DFT results

crystal, case, method, remark, isotropic hyperfine parameter a(⁶⁹Ga) [MHz], Ga-69 dipolar hyperfine constant A_dip (A∥ = A_iso + 2A_dip) [MHz]
gallium mononitride, "substitutional Pd impurity at the Ga site (Pd_Ga), charge 0, spin 3/2, about C3v symmetry, nucleus: Ga with 4 N at 1.93 to 1.95 Å, 3.2 Å from the atom with the most spin, mean of 3 alike", r2SCAN on HSE06 geometries, the isotropic part lacks core polarization; in a test radical the isotropic part was over 25% off the all-electron value, -8.30, 0.80